DFT results

When tetragonal Ti<sub>2</sub>MoCu (P4/mmm) is calculated with r²SCAN, the heat of formation is -0.13 eV/atom.
When MgV2O2(PO4)2 (P1) is calculated with r2SCAN+U, the heat of formation is -2.60 eV/atom.
We ran r2SCAN+rVV10 on orthorhombic La<sub>5</sub>IrSb<sub>2</sub> (Pnma) and found that its heat of formation is -1.08 eV/atom.
We ran r2SCAN+rVV10 on tetragonal BaCaF (P4/nmm) and found that its heat of formation is -2.09 eV/atom.
We ran r²SCAN on monoclinic InTaO<sub>4</sub> (C2/m) and found that its heat of formation is -2.58 eV/atom.
When Zr3Mo4 (I4/mmm) is calculated with r²SCAN, the heat of formation is -0.02 eV/atom.
When CrHBr4 (C2/c) is calculated with r2SCAN+U+rVV10, the heat of formation is -0.69 eV/atom.
When triclinic C<sub>16</sub>H<sub>20</sub>INO<sub>2</sub> (P-1) is calculated with r2SCAN+rVV10, the heat of formation is -0.17 eV/atom.
When Ca2Zn2Ge (C2/m) is calculated with r²SCAN, the heat of formation is -0.43 eV/atom.
When cubic MoFe<sub>3</sub> (Fm-3m) is calculated with r²SCAN, the heat of formation is 0.12 eV/atom.
When monoclinic CaMg<sub>14</sub>Ti (Pm) is calculated with r²SCAN, the heat of formation is 0.06 eV/atom.
When orthorhombic Ba<sub>3</sub>H<sub>5</sub>Cl (Cmcm) is calculated with r²SCAN, the heat of formation is -1.02 eV/atom.